Calculated properties

formula, system, functional, remark, quadrupole coupling C_Q of ⁷¹Ga [MHz]
amorphous indium gallium oxide with an atomic In:Ga ratio of 1:2, "Ga atom (bonded to 4 O; 2.44 Å from the defect) at interstitial H (charge -1; as a hydroxyl; nearest metals Ga at 2.4 Å, In at 2.7 Å, Ga at 2.8 Å, Ga at 3.1 Å and Ga at 3.2 Å)", HSE06 on r²SCAN geometries, "such values missed their lab check; a learned potential made the glass; metals trap two of the electrons, and in HSE06 such forms are almost never as stable as charge +1; includes a lasting rearrangement of the glass", 12.4